First-principles data

compound	symmetry	case	measured	theory	remark	result
MgSiF6	R-3	-	-	the RPA on the volume (on r²SCAN's orbitals)	-	V_RPA 11.18 A^3/atom
L12 GaFe3	-	-	-	r²SCAN	-	negative of the reaction energy (−ΔEr) with solid S 1.099 eV per S atom; first-step sulfur uptake by weight of starting material 5.4 %
Al4Mn	I4/m	-	-	LDA, by the generalised Bloch theorem	-	spin-spiral stabilisation energy relative to the most stable collinear order (generalised Bloch theorem) 0.0 meV per magnetic atom
ZnTi3N (100) surface	Pm-3m	-	-	r²SCAN	-	surface energy 1.95 J/m²
ZnKAs	P6_3/mmc	-	-	evGW0 from r²SCAN	-	minimum vertical QP gap in eigenvalue-only self-consistent GW with fixed W (evGW0) 1.47 eV
Na2O	Fm-3m	-	-	diffusion Monte Carlo on cohesion (with LDA's fixed nodes, against r²SCAN)	-	cohesive energy correction ΔE_coh from diffusion quantum Monte Carlo 0.00 eV per atom
Ni9Si2Sb	P4/mmm	-	-	r²SCAN	-	V/N 11.1 A^3/atom
Sb2Se2S	R-3m	-	-	rVV10	-	calculated density 5.29 g/cm^3; formation energy with respect to competing phases -3 meV/atom; DOS at the Fermi level 0.00 per eV per atom
ZrCrN2	Pnma	double counting: following, bands: r2scan, kelvin: 600	-	r²SCAN+DMFT at 600 K	-	magnetic-ion contribution to the states at the poorer edge of the DMFT gap (0 if there is no gap or a wide band sets it) 0.00 %
double perovskite Ba2NaIO6	-	-	-	r²SCAN	-	formation energy -2.00 eV per atom
AlYSe3	Pm	-	-	r²SCAN+rVV10	-	formation energy -1.57 eV per atom
CaSrSi	Pnma	temperature: 900	-	scattering in proportion to the density of states in r²SCAN with spin-orbit coupling	-	undoped Seebeck coefficient at 900 K (scattering rate proportional to the DOS) -473 uV/K
LiBH3	C2/m	-	-	r²SCAN	-	formation energy -0.37 eV per atom
V4Mn3Cs3O16	P-1	-	-	r²SCAN+U	the magnetic order is undecided	magnetic moment 0.46 μ_B/atom
P4O6S4	I-4c2	-	-	r²SCAN+D4	-	calculated density 2.15 g/cm^3; formation energy with respect to competing phases 27 meV/atom
Y3Ca5S8	R-3m	-	-	r²SCAN	-	calculated density 3.40 g/cm^3; formation energy with respect to competing phases 18 meV/atom; energy of cohesion 5.27 eV per atom; DOS at the Fermi level 0.31 per eV per atom
huntite-type LaFe3B4O12	-	-	-	the RPA on the spins' coupling (on r²SCAN+U's orbitals)	-	E_AFM − EFM (RPA) -13 meV per magnetic atom
AlYCO	R-3m	-	-	r²SCAN	-	formation energy -1.85 eV per atom
CsSbO2	C2/c	-	-	r²SCAN	-	V/N 24.1 A^3/atom
Ga2Cu2TeS3	C2	-	-	an optimally tuned hybrid with spin-orbit coupling	-	calculated electronic band gap 1.95 eV
Mn5Si3-type Zr5Si3	P63/mcm	-	formation enthalpy = -147 kcal/mol (hexagonal)	r²SCAN	-	formation energy -0.87 eV per atom
BeLiKH4	Pnma	reaction: emptying_H2	-	the RPA on a reaction (on r²SCAN's orbitals, with some energies from r²SCAN)	from its rivals	RPA mean reaction energy for full H2 release 1.35 eV per molecule
anti-Ruddlesden–Popper Ca4As2O	I4/mmm	-	-	r²SCANh	-	formation energy -1.97 eV per atom
BaV3O8	P21/m	-	-	r²SCAN+U	-	calculated density 4.29 g/cm^3; formation energy with respect to competing phases -16 meV/atom
MgCu2SiTeSe3	Cm	-	-	r²SCAN	-	V/N 23.3 A^3/atom
sarcopside-type Ni3P2O8	P2_1/c	-	-	r²SCAN+U+rVV10	the magnetic order is undecided	magnetic moment 0.15 μ_B/atom
CrW7	Im-3m	-	-	OFR2	-	calculated density 18.25 g/cm^3; DOS at the Fermi level 0.47 per eV per atom
Bi2Sr2Se5	P-3m1	-	-	r²SCAN+rVV10	-	B0 38 GPa
BiNiO5As	P-1	-	-	r²SCAN+U	-	B0 76 GPa
AlCo2Gd2	Immm	-	-	r²SCAN	-	site magnetic moment (max.) 7.27 μB; volume magnetization μ0M 1.58 T; magnitude of the spin polarization at the Fermi level 31 %
Cr3Ba4O10	I4/mmm	-	-	r²SCAN	-	formation energy -2.64 eV per atom
IrSbS	Pca2_1	-	-	r²SCAN+rVV10	-	magnetic moment 0.00 μ_B/atom